Crystal & System & Theory & Remark & Bader charge on Ca at the site of attack [e] & net Bader charge on the departing O [e] & Bader charge of the molecule-derived F [e] & Bader charge on the transferred H atom [e] \\
\hline
vitreous CaMgSi2O6 & reaction Ca-O + HF → Ca-F + H-O of one molecule with one Ca-O bond, one 2.43 Å bond picked as representative, attacked Ca with 7 O and leaving O with 1 Si + 3 Ca at 105°/110°/117° to the bond, molecule alongside, before reacting & r2SCAN+rVV10 & a learned potential made the glass; other bonds change too & 1.64 & -1.60 & -0.81 & 0.68 \\